DFT results

aminated monoclinic HfO2(001), with 3.8 bridging NH2 and 3.8 bridging OH per nm², Si atom (in C3H9Si; bonded to 3 C, and to N of the surface) of the adsorbed product of the step N-H* + SiMe3(NMe2) → N-SiMe3* + HNMe2, coverage 0.95 per nm² by r2SCAN ΔSCF on r2SCAN+rVV10 geometries (remark: not checked against measurements; the surface is metastable, as it has a lower form; the product may have lower forms) => Si 2p3/2 XPS chemical shift vs. Si bonded to N and 3 C in gas-phase DMATMS -1.14 eV, initial-state part of the Si 2p3/2 shift (relative to Si bonded to N and 3 C in gaseous SiMe3(NMe2)) -0.10 eV, final-state (screening) part of the Si 2p3/2 shift (relative to Si bonded to N and 3 C in gaseous SiMe3(NMe2)) -1.04 eV
bare TiN(100) surface, Si atom (bonded to 3 H and Si) of intact adsorbed Si2H6, coverage 0.86 per nm² by RPBE ΔSCF on r2SCAN+rVV10 geometries (remark: not checked against measurements) => ΔBE(Si 2p3/2) vs. Si bonded to 3 H and Si in Si2H6(g) after adding Φ of the adsorbate-free surface -2.87 eV
uncovered (110) face of molybdenum, Si atom (in SiH2; bonded to 2 H, and to 4 Mo of the surface) of the adsorbed product of the step SiH2Cl* → SiH2* + Cl* (earlier: SiH2Cl2 dissociates at its bond to Cl), coverage 0.89 per nm² by r2SCAN ΔSCF on r2SCAN+rVV10 geometries (remark: not checked against measurements; the product may have lower forms) => ΔBE(Si 2p3/2) vs. Si bonded to 2 H and 2 Cl in SiH2Cl2(g) after adding Φ of the adsorbate-free surface -5.11 eV, initial-state contribution to the Si 2p3/2 core-level shift relative to Si bonded to 2 H and 2 Cl in gas-phase SiH2Cl2, after adding the work function of the adsorbate-free surface -1.46 eV, final-state (screening) part of the Si 2p3/2 shift (relative to Si bonded to 2 H and 2 Cl in gaseous SiH2Cl2, after adding the adsorbate-free surface's work function) -3.65 eV
amorphous Al2O3 surface with OH at an areal density of 7.2 nm⁻², Si atom (bonded to 2 Cl, and to O of the surface) of intact adsorbed SiCl2, coverage 0.90 per nm² by HSE06 ΔSCF on r2SCAN+rVV10 geometries (remark: not checked against measurements; one small patch, and a learned potential made the glass; the surface is metastable, as it has a lower form; at best metastable, as a reacted form is lower; a bond of the surface opens) => XPS chemical shift of Si 2p3/2 vs. Si bonded to 2 Cl in SiCl2(g) -2.69 eV
bare RuAl(110) surface, Si atom (in H4NSi3; bonded to H and N, and to 2 Ru and 2 Al of the surface) of reacted trisilylamine (split into H4NSi3 (on Al and Ru) and 5 × H (on Ru)), coverage 1.00 per nm² by r2SCAN ΔSCF on r2SCAN+rVV10 geometries (remark: not checked against measurements; other products may be lower) => vacuum-referenced Si 2p3/2 BE shift (adsorbate-free substrate's work function added) from the gas-phase SiH3(NSi2H6) value for Si with bonds to 3 H and N -2.98 eV, initial-state part of the Si 2p3/2 shift (relative to Si bonded to 3 H and N in gaseous SiH3(NSi2H6), after adding the adsorbate-free surface's work function) 0.38 eV, final-state (screening) part of the Si 2p3/2 shift (relative to Si bonded to 3 H and N in gaseous SiH3(NSi2H6), after adding the adsorbate-free surface's work function) -3.36 eV
Si0.5Ge0.5(100)-(2×1), with one H on each dimer atom, Si atom (in SiH2; bonded to 2 H, and to Si and Ge of the surface) of reacted SiH2 (inserted into a surface Ge-Si bond), coverage 0.82 per nm² by HSE06 ΔSCF on r2SCAN+rVV10 geometries (remark: not checked against measurements; one random arrangement of the alloy; other products may be lower) => XPS chemical shift of Si 2p3/2 vs. Si bonded to 2 H in SiH2(g) -3.83 eV
uncovered (111) face of iridium, Si atom (in C2H6ClSi; bonded to 2 C and Cl, and to Ir of the surface) of reacted SiMe2Cl2 (split into C2H6ClSi (on Ir) and Cl (on Ir)), coverage 0.98 per nm² by r2SCAN ΔSCF on r2SCAN+rVV10 geometries (remark: not checked against measurements; other products may be lower) => core-level Si 2p3/2 binding-energy shift (relative to Si bonded to 2 C and 2 Cl in gaseous SiMe2Cl2, after adding the adsorbate-free surface's work function) -2.52 eV, initial-state part of the Si 2p3/2 shift (relative to Si bonded to 2 C and 2 Cl in gaseous SiMe2Cl2, after adding the adsorbate-free surface's work function) 0.09 eV, final-state (screening) part of the Si 2p3/2 shift (relative to Si bonded to 2 C and 2 Cl in gaseous SiMe2Cl2, after adding the adsorbate-free surface's work function) -2.61 eV
clean Si(100)-p(2×2) with buckled dimers, Si atom (bonded to 3 Cl and Si, and to Si of the surface) of intact adsorbed Si2Cl6, coverage 0.85 per nm² by PBEsol ΔSCF on r2SCAN+rVV10 geometries (remark: not checked against measurements; at best metastable, as a reacted form is lower) => ΔBE(Si 2p3/2) vs. Si bonded to 3 Cl and Si in Si2Cl6(g) -2.41 eV
bare bixbyite In2O3(111), Si atom (in C3H9Si; bonded to 3 C, and to O of the surface) of the adsorbed product of the step SiMe3(NMe2) → SiMe3* + NMe2*, coverage 0.56 per nm² by HSE06 ΔSCF on r2SCAN+rVV10 geometries (remark: not checked against measurements; the product may have lower forms) => Si 2p3/2 XPS chemical shift vs. Si bonded to N and 3 C in gas-phase DMATMS 0.03 eV
bare amorphous InGaZnO4 substrate, Si atom (bonded to 2 H and 2 I, and to O of the surface) of intact adsorbed SiH2I2, coverage 0.86 per nm² by r2SCAN ΔSCF on r2SCAN+rVV10 geometries (remark: not checked against measurements; one small patch, and a learned potential made the glass; at best metastable, as a reacted form is lower) => Si 2p3/2 binding energy shift with respect to Si bound to 2 H and 2 I atoms in gaseous SiH2I2 0.09 eV, initial-state term of the Si 2p3/2 BE shift against Si with bonds to 2 H and 2 I in SiH2I2 vapour 1.32 eV, relaxation part of the Si 2p3/2 XPS chemical shift relative to silicon bonded to 2 hydrogen and 2 iodine atoms in gas-phase SiH2I2 -1.23 eV
Ru(0001)-(2×2) with 0.25 ML of O in hcp sites, Si atom (in Br2Si; bonded to 2 Br, and to O and Ru of the surface) of reacted SiBr4 (split into Br2Si (on O and Ru) and 2 × Br (on Ru)), coverage 0.99 per nm² by PBEsol ΔSCF on r2SCAN+rVV10 geometries (remark: not checked against measurements; other products may be lower) => Si 2p3/2 binding energy shift relative to Si bonded to 4 Br in gas-phase SiBr4, with the work function of the adsorbate-free surface added -3.70 eV
β-Si3N4(0001) termination carrying 6.0 NH2 + 6.0 NH per nm², Si atom (in C4H12NSi; bonded to 2 H and N, and to N of the surface) of the adsorbed product of the step N-H* + SiH2(NHtBu)2 → N-SiH2(NHtBu)* + tBuNH2, coverage 0.67 per nm² by PBEsol ΔSCF on r2SCAN+rVV10 geometries (remark: not checked against measurements; the product may have lower forms) => core-level Si 2p3/2 binding-energy shift (relative to Si bonded to 2 H and 2 N in gaseous SiH2(NHtBu)2) -1.18 eV
α-cristobalite SiO2 (101) with silanol number αOH = 4.9 nm⁻² (single silanols), Si atom (bonded to 2 Cl, and to O of the surface) of intact adsorbed SiCl2, coverage 0.61 per nm² by HSE06 ΔSCF on r2SCAN+rVV10 geometries (remark: not checked against measurements; at best metastable, as a reacted form is lower) => XPS chemical shift of Si 2p3/2 vs. Si bonded to 2 Cl in SiCl2(g) -1.43 eV
uncovered (0001) face of cobalt, Si atom (in SiH; bonded to H, and to 3 Co of the surface) of reacted SiH2I2 (split into SiH (on Co), H (on Co) and 2 × I (on Co)), coverage 1.19 per nm² by RPBE ΔSCF on r2SCAN+rVV10 geometries (remark: not checked against measurements; other products may be lower) => ΔBE(Si 2p3/2) vs. Si bonded to 2 H and 2 I in SiH2I2(g) after adding Φ of the adsorbate-free surface -4.06 eV
bare W(110), Si atom (bonded to 3 C and Cl) of intact adsorbed SiMe3Cl, coverage 0.88 per nm² by RPBE ΔSCF on r2SCAN+rVV10 geometries (remark: not checked against measurements; at best metastable, as a reacted form is lower; a charge-transfer final state, so the main line may lie higher) => Si 2p3/2 core-electron binding energy shift (ΔCEBE) from Si attached to 3 C and one Cl in an isolated Si(CH3)3Cl molecule after adding the work function of the surface without adsorbate -0.79 eV
bare MgO(100) surface, Si atom (bonded to 3 Cl and Si, and to O of the surface) of intact adsorbed Si2Cl6, coverage 0.71 per nm² by PBEsol ΔSCF on r2SCAN+rVV10 geometries (remark: not checked against measurements; a bond of the surface opens) => ΔBE(Si 2p3/2) vs. Si bonded to 3 Cl and Si in Si2Cl6(g) -2.06 eV
bare Rh(111), Si atom (in ClSi; bonded to Cl, and to 3 Rh of the surface) of reacted SiH3Cl (split into ClSi (on Rh) and 3 × H (on Rh)), coverage 1.01 per nm² by PBEsol ΔSCF on r2SCAN+rVV10 geometries (remark: not checked against measurements; other products may be lower) => vacuum-referenced Si 2p3/2 BE shift (adsorbate-free substrate's work function added) from the gas-phase SiH3Cl value for Si with bonds to 3 H and Cl -2.87 eV
SH/H-terminated Ge(100)-(2×1) (one of each per dimer, all SH on the same side of the dimer row), Si atom (in C3H9Si; bonded to 3 C, and to S of the surface) of the adsorbed product of the step S-H* + SiMe3(NMe2) → S-SiMe3* + HNMe2, coverage 0.78 per nm² by r2SCAN ΔSCF on r2SCAN+rVV10 geometries (remark: not checked against measurements; the product may have lower forms) => Si 2p3/2 XPS chemical shift vs. Si bonded to N and 3 C in gas-phase DMATMS -0.43 eV, initial-state part of the Si 2p3/2 shift (relative to Si bonded to N and 3 C in gaseous SiMe3(NMe2)) 1.21 eV, final-state (screening) part of the Si 2p3/2 shift (relative to Si bonded to N and 3 C in gaseous SiMe3(NMe2)) -1.64 eV
bare AlN(10-10) surface, Si atom (bonded to 3 C and N) of intact adsorbed SiMe3(NMe2), coverage 1.08 per nm² by HSE06 ΔSCF on r2SCAN+rVV10 geometries (remark: not checked against measurements; at best metastable, as a reacted form is lower) => Si 2p3/2 XPS chemical shift vs. Si bonded to N and 3 C in gas-phase DMATMS 0.29 eV
pristine C54 TiSi2(001), Si atom (in H7NSi3; bonded to 2 H and N, and to Ti of the surface) of reacted trisilylamine (split into H8NSi3 (on Si and Ti) and H (on Si and Ti)), coverage 0.64 per nm² by PBEsol ΔSCF on r2SCAN+rVV10 geometries (remark: not checked against measurements; the thin slab distorts; the surface is metastable, as it has a lower form; other products may be lower) => vacuum-referenced Si 2p3/2 BE shift (adsorbate-free substrate's work function added) from the gas-phase SiH3(NSi2H6) value for Si with bonds to 3 H and N -3.31 eV
bare NiAl(110) surface, Si atom (bonded to 2 Cl, and to 2 Ni of the surface) of intact adsorbed SiCl2, coverage 1.08 per nm² by r2SCAN ΔSCF on r2SCAN+rVV10 geometries (remark: not checked against measurements) => Si 2p3/2 binding energy shift relative to Si bonded to 2 Cl in gas-phase SiCl2, with the work function of the adsorbate-free surface added -3.89 eV, initial-state component of the Si 2p3/2 XPS chemical shift with respect to Si coordinated by 2 Cl in gaseous SiCl2, after addition of the adsorbate-free substrate's work function 0.01 eV, screening contribution ΔE_scr to the Si 2p3/2 XPS shift from Si with 2 Cl nearest neighbours in SiCl2 vapour, after adding the surface's pre-adsorption work function -3.90 eV